Formula; Symmetry; Method; Shear modulus G [GPa]; Young's modulus of elasticity [GPa]
Cr7TiO12; P1; r²SCAN; 106; 275
trigonal SrZn₇O₈; #156; r²SCAN; 32; 90
tetragonal Ni₅GeSi; #123; r²SCAN; 95; 246
rhombohedral MgNi₄O₈; #160; r2SCAN+U; 61; 160
rhombohedral Mn₃Co₂; #166; r²SCAN; 79; 196
hexagonal SmCuSn; #186; r²SCAN; 53; 130
orthorhombic Sc₂CoSn₆; #65; r2SCAN+rVV10; 46; 115
monoclinic La₂SiO₅; #14; r2SCAN+rVV10; 47; 123
trigonal Hf₃Se₅; #157; r2SCAN+D4; 15; 38
monoclinic Li₃RuO₄; #13; r²SCAN; 65; 160
tetragonal Al₂Te₅; #87; r2SCAN+rVV10; 21; 48
tetragonal TiAuGa₂; #123; r²SCAN; 51; 136